Calculated properties

crystal, case, theory, smallest N-Zr-N angle [degrees], largest N-Zr-N angle [degrees]
gaseous ZrCp(NH2)3⁺, "doublet, cation of: triamido(cyclopentadienyl)zirconium", ωB97X-D3(BJ), 104, 114